DFT results

triclinic Tl2CuBeCl6 [#2] by r²SCAN+rVV10 => density 4.72 g/cm³, energy above competing phases 11 meV/atom, cohesive energy 3.32 eV/atom
Zn3Ir4Te9 [R3] by DFT-r2SCAN => density 8.84 g/cm³, energy above competing phases 195 meV/atom, cohesive energy 3.54 eV/atom
cubic SrMg [#221] by DFT-r2SCAN => density 2.51 g/cm³, energy above competing phases 37 meV/atom, cohesive energy 1.80 eV/atom, states at Fermi level 0.89 per eV per atom
rhombohedral Ca3In2Te4 [#166] by DFT-r2SCAN => density 4.72 g/cm³, cohesive energy 3.57 eV/atom
MgGaBO4 [I-4] by DFT-r2SCAN => density 3.79 g/cm³
tetragonal MnRu4Si3 [#123] by DFT-PBE => density 8.84 g/cm³, cohesive energy 6.11 eV/atom, states at Fermi level 0.43 per eV per atom
HfMn2 [P63/mmc], no spin by DFT-r2SCAN => density 11.64 g/cm³, cohesive energy 4.22 eV/atom, states at Fermi level 1.23 per eV per atom
monoclinic KYP2S6 [#4] by DFT-r2SCAN => density 2.64 g/cm³, energy above competing phases -11 meV/atom, cohesive energy 4.08 eV/atom
trigonal Zn3In2S6 [#156] by DFT-PBE => density 4.19 g/cm³, energy above competing phases 68 meV/atom, cohesive energy 3.03 eV/atom, states at Fermi level 0.01 per eV per atom [observed: Zn3In2S6 (hexagonal): density = 4.23 g/cm³]
hexagonal Li3AgGe [#194] by r²SCAN+rVV10 => density 3.93 g/cm³, energy above competing phases 99 meV/atom, cohesive energy 2.63 eV/atom, states at Fermi level 0.22 per eV per atom
monoclinic PtSnBr8 [#3] by vdW-DF-cx => density 5.37 g/cm³
rhombohedral BAsO3 [#146] by DFT-r2SCAN => density 1.39 g/cm³, energy above competing phases 42 meV/atom
monoclinic Na2Li2TeO5 [#12] by r²SCAN+rVV10 => density 4.01 g/cm³, energy above competing phases 45 meV/atom, cohesive energy 4.03 eV/atom
rhombohedral Mg3N2 (magnesium nitride) [#167] by DFT-r2SCAN => density 2.80 g/cm³, energy above competing phases 56 meV/atom, cohesive energy 3.81 eV/atom [observed: Mg3N2 (Ia-3): density = 2.71 g/cm³ (specific gravity), cohesive energy = 439.58 kcal/mol, or 3.8124 eV per atom (0 K)]
KNaV2O6 [C2/c] by DFT-r2SCAN => density 2.91 g/cm³, energy above competing phases -13 meV/atom, cohesive energy 5.37 eV/atom
tetragonal SrFe2P2 [#139] by DFT-r2SCAN => density 4.90 g/cm³, energy above competing phases -93 meV/atom, cohesive energy 4.37 eV/atom, states at Fermi level 0.14 per eV per atom